Calculated properties

LAK ΔSCF on r²SCAN geometries predicts that an O atom (neighbours In at 2.11 Å (which has 6 O), In at 2.12 Å (6 O), In at 2.14 Å (5 O), In at 2.32 Å (6 O); 3.54 Å from the defect) at an O vacancy (charge +2; the missing O was bonded to 3 In; nearest metals In at 1.9 Å, In at 2.2 Å, In at 2.6 Å, In at 3.5 Å and In at 3.7 Å) in amorphous oxide with a metal composition of In:Ga:Zn = 10:1:1 (remark: not checked against measurements; a learned potential made the glass; the structure isn't a minimum in HSE06; includes a lasting rearrangement of the glass; without the cell's charged background, about 0.2 eV higher per unit of positive charge) has an O 1s core-level shift (CLS) from the mean O binding energy in the pristine film of 0.41 eV.